crystal & space group & system & functional & remark & result \\
\hline
Rh & Fm-3m & Ag on Rh's site at the 1/2⟨110⟩ 60° dislocation, Burgers vector 1/2⟨110⟩, line along ⟨110⟩, glide plane (111), one defect per 8.0 Å of line & DFT-PBEsol & - & shortest bond length of Ag at the dislocation core 2.64 angstrom; net charge of Ag at the dislocation core from Löwdin population analysis 0.47 e; distance from the dislocation core center to the most stable site 3.0 angstrom; excess Voronoi volume of the lowest-energy site, evaluated in the undecorated dislocation core 7.3 % \\
bixbyite In2O3 & Ia-3 & Na on In's site, charge -1, spin 1/2, on the In site with 6 O at a mean 2.18 Å, about C1 symmetry, nucleus: O with 4 In at 2.13 to 2.25 Å, 2.69 Å from the atom with the most spin & hybrid DFT (HSE06) & this charge is never the stable one & isotropic ¹⁷O hyperfine constant A$_{iso}$ -5.37 MHz; anisotropic part b of the ¹⁷O hyperfine interaction (A∥ = a$_{iso}$ + 2b) -10.9 MHz; ¹⁷O quadrupolar coupling constant C$_{Q}$ -2.07 MHz; nuclear quadrupole coupling asymmetry η 0.63; Voronoi atomic spin population ρ 0.059 electrons; s-orbital spin population in the atom's PAW sphere 0.001 electrons \\
a-Al$_{2}$O$_{3}$ (7.2 OH/nm²) & - & reaction O-H* + MoO2Cl2 → O-MoO2Cl* + HCl at a full inhibitor layer of butyltrihydroxysilane (bound by Si(nBu)(OH)3 + OH* → SiC4H11O3* + H2O; 3.6 per nm²), 10 Pa gas pressure, 1.11 nm² cell & transition-state theory on optB88-vdW//r2SCAN+rVV10 & not checked against measurements; from a constrained structure, not a true saddle; one patch of a glass that a learned potential made; the slab has a lower form; with estimated vibrations & log10 of the surface reaction rate constant relative to the adsorbed state, k in s⁻¹, T = 400 °C 5.0 \\
gas-phase reaction Ru(PhEt)(chd) → Ru(chd) + PhEt & - & PhEt: ethylbenzene, chd: 1,3-cyclohexadiene & r2SCAN+rVV10//PBE0-D3(BJ) & not checked against measurements & Δ$_{r}$H(298 K) 323.1 kJ/mol \\
gas-phase reaction Zr(NMe2)3(NEt2) → ZrH(NMe2)3 + EtN=CHMe & - & - & PBE0-D3(BJ) & not checked against measurements & ΔH$_{rxn}$ at 298 K 179.2 kJ/mol; entropy of reaction at 298 K and 1 bar 183 J/(mol K) \\
gas-phase ligand-exchange reaction Zn(CH3)2 + AlCl3 → Zn(CH3)Cl + Al(CH3)Cl2 & - & - & collision theory for hard spheres 5 Å across & not checked against measurements; no saddle was found, and the real rate may be far lower & log10 of an upper bound on the high-pressure-limit rate coefficient in cm³ molecule⁻¹ s⁻¹ at 100 °C -9.5; log10 of an upper bound on the high-pressure-limit rate coefficient in cm³ molecule⁻¹ s⁻¹ at 200 °C -9.5; log10 of an upper bound on the high-pressure-limit rate coefficient in cm³ molecule⁻¹ s⁻¹ at 300 °C -9.4; log10 of an upper bound on the high-pressure-limit rate coefficient in cm³ molecule⁻¹ s⁻¹ at 400 °C -9.4 \\
single Cu-for-Ir substitution 0.8 Å under the terminating Si plane of IrSi(011) & - & shortest axis b, longest axis c & BEEF-vdW on rescaled rev-vdW-DF2 geometries & the same calculation in rev-vdW-DF2 missed its lab check on pure metals & substitution energy E$_{sub}$ (Cu on the Ir site, elemental solid reference states) 0.59 eV; ΔE$_{seg}$ (this site minus the equivalent site at 3.5 Å depth) -0.24 eV \\
ordered Hf$_{0.5}$Zr$_{0.5}$O$_{2}$ & Pc & pair made of an O-site vacancy and N substituting for O (V$_\text{O}$–N$_\text{O}$), polar orthorhombic phase, Hf and Zr in alternate (001) planes, charge 0, spin 1/2, on the O site with 1 Hf and 2 Zr at a mean 2.11 Å and the O site with 2 Hf and 2 Zr at a mean 2.19 Å, about C1 symmetry, nucleus: Hf with 6 O at 2.06 to 2.27 Å and 1 N at 2.15 Å, 6.1 Å from the atom with the most spin & hybrid DFT (HSE06) & - & Voronoi atomic spin population ρ 0.009 electrons; s-orbital spin population in the atom's PAW sphere 0.001 electrons; p contribution to the site's PAW-sphere spin magnetisation 0.001 electrons; d-orbital spin population in the atom's PAW sphere 0.008 electrons \\
ordered In$_{0.125}$Al$_{0.875}$N & Cm & Zn interstitial (Zn$_\text{i}$), ordered alloy & hybrid DFT (HSE06) & a lower state may be missing; the host's gap may be too narrow; this method missed its lab check & charge-state transition level (2+/0) referenced to the VBM 3.77 eV; charge-state transition level (2+/0) under the CBM 0.78 eV \\
the gas-phase dissociation ZrCpH2 → ZrH2 + Cp & - & - & ωB97M-V//ωB97X-D3(BJ) & not checked against measurements & BDE(0 K) 4.71 eV \\
one C atom replacing one Al atom 2.3 Å under the Al-terminated (001) face of theta-phase CuAl$_{2}$ & - & C moves off-site on relaxation & rev-vdW-DF2 & a whole plane shifted sideways, so it may depend on the slab's size; metastable, as a structure with a displaced host atom lies lower & vertical position of C above the clean surface's outermost atoms -0.67 angstrom; C offset from the lattice site 1.91 angstrom; distance from the carbon atom to its nearest aluminum neighbor 1.97 angstrom; distance from the carbon atom to its nearest copper neighbor 2.09 angstrom; Bader charge on C -2.49 e; maximum displacement of the host atoms 1.10 angstrom \\
CoSi$_{2}$(111) (bare, Si-Co-Si termination) & - & F atom (bonded to Si of the surface; one of 3 alike) of reacted ClF3 (split into Cl (on Si) and 3 × F (on Si)), areal coverage of 0.91 per square nanometer & r2SCAN ΔSCF on r2SCAN+rVV10 geometries & not checked against measurements; other products may be lower & ΔE$_{B}$(F 1s) vs. the mean for inequivalent Cl-bound F in ClF$_{3}$(g) after adding the work function Φ of the adsorbate-free surface -2.87 eV; initial-state part of the F 1s shift (relative to F bonded to Cl in gaseous ClF3, the mean over its unlike such atoms, after adding the adsorbate-free surface's work function) -1.03 eV; final-state (screening) part of the F 1s shift (relative to F bonded to Cl in gaseous ClF3, the mean over its unlike such atoms, after adding the adsorbate-free surface's work function) -1.84 eV \\
tetragonal (P42/nmc) HfO$_{2}$:Al with Al at a cation-site fraction of 6.25% and compensating V_O at an O-site fraction of 1.56% & - & polar-phase (111) in-plane lattice, ε$_{∥}$ = -1%, this phase in its lowest-energy epitaxial orientation, single quasirandom Hf$_{30}$Al$_{2}$O$_{63}$ supercell & r2SCAN+rVV10 & not checked against measurements; the tetragonal cell is distorted, and is tetragonal only on average & orientationally averaged ε$_{∞}$ 4.61 \\
free pair of neutral titanium and lead atoms & - & lowest state found, E(AB) − E(A) − E(B) & scalar-relativistic LDA & not checked against measurements; lacks spin-orbit coupling, which matters here & interatomic potential at 1.6 Å 14.67 eV; interatomic potential at 1.8 Å 4.952 eV; interatomic potential at 2 Å 0.393 eV; interatomic potential at 2.2 Å -1.685 eV; interatomic potential at 2.4 Å -2.522 eV \\
amorphous GaZnO_x (Ga/Zn = 2/1) & - & Ga atom (bonded to 4 O at 1.82 to 1.90 Å), quenched structure 2, no defects & r2SCAN with semicore states & such values missed their lab check; a learned potential made the glass & NQCC C_Q for Ga-71 -13.8 MHz \\
aqueous conversion of [Bi(C2H3N3)(OH)(H2O)6]²⁺ (dodecahedral, singlet, ligand bound by 1 ring N, protonated at ring N) to [Bi(C2H3N3)(OH)(H2O)5]²⁺ (capped trigonal prismatic, singlet, ligand bound by 1 ring N, protonated at ring N) & - & balanced by liquid water; ligand, in any protonation state: 1,2,4-triazole & ωB97M-V/SMD//B3LYP-D4 with 12 explicit outer waters and a learned potential's vibrations & not checked against measurements; unsure by about 10 kJ/mol & change in standard Gibbs free energy at 25 °C 21.0 kJ/mol \\